First-principles data

Within LAK on r2SCAN geometries, an In atom (bonded to 6 O; 2.65 Å from the defect) at interstitial H (charge -1; as a hydroxyl; nearest metals Ga at 2.2 Å, In at 2.6 Å, In at 2.6 Å, Zn at 2.9 Å and In at 3.4 Å) in a-InGaZnO₄ cooled at a rate of 270 × 10¹² K/s (remark: such values missed their lab check, which had only other elements; a learned potential made the glass; it may ionize in a larger cell; metals trap two of the electrons, and in HSE06 such forms are almost never as stable as charge +1) is found to have a C_Q(¹¹⁵In) of 165 MHz.